Computed values

At the HSE06 (partly with r2SCAN force constants) + T-matrix and Boltzmann transport level, K on C's site in 4H-SiC (P63mc) (4H polytype, hexagonal (h) C site, charge +1, 2 unpaired electrons, no free-carrier scattering, averaged over directions) (remark: the same calculation in r2SCAN missed its lab check on dopants that give free carriers; the defect's scattering is probably a little low; leaves out scattering by the defect's spin or reorientation; from a small supercell, whose images affect the defect strongly) shows a lattice contribution to the thermal conductivity at room temperature with 1 × 10¹⁷ defects per cm³ of 467 W/mK, a 300 K lattice thermal conductivity at a defect density of 1E18 cm-3 of 440 W/mK, a κph (T = 300 K, n_def = 1 × 10¹⁹ cm⁻³) of 346 W/mK and a 300 K lattice thermal conductivity at a defect density of 1E20 cm-3 of 180 W/mK.